Simulation summary

Crystal & System & Method & Remark & Excess energy per surface area (mean of both faces, relative to the crystal and free HF and H2O at 0 K) [J/m²] & Energy relative to the bulk monoclinic (P21/c) phase and free HF and H2O at 0 K [meV per cation] & Energy change from the bare film (per O replaced by 2 F, taking up HF and giving off H2O, negative if favorable) [eV] \\
\hline
isolated slab with 8 metal-atom layers built from bulk ferroelectric Pca21 ZrO2 in the (111) orientation & c-axis polarization, substitution of 2 F for one O on both sides of the slab (4 per side, cell area 46 Å²) & PBEsol on r2SCAN+rVV10 geometries & not checked against measurements; includes the effect of the field from its faces' net charge & -0.750 & -81.6 & -1.519 \\